{"compound": "BaSrAuAs", "space_group": "F-43m, No. 216", "method": "DFT-HSE06", "theoretical smallest direct gap [eV]": 1.278, "hole mass (harmonic mean over directions) [m_e]": 0.226, "shear modulus (Hill average) [GPa]": 23.21, "Young's modulus (Hill average) [GPa]": 58.38, "elastic constant C11 [GPa]": 88.24, "elastic constant C12 [GPa]": 16.15}
{"compound": "AgLuZn", "space_group": "P-62m", "method": "DFT-r2SCAN", "energy of formation [eV per atom]": -0.3}
{"compound": "ZrRhPdAl", "space_group": "I-4m2, No. 119", "method": "DFT-r2SCAN", "volume [Å³ per atom]": 16}
{"compound": "MoPAs", "space_group": "Cmc2_1, No. 36", "system": "-0.75% biaxial strain in the (001) plane", "method": "DFT-HSE06", "theoretical band gap [eV]": 0.0}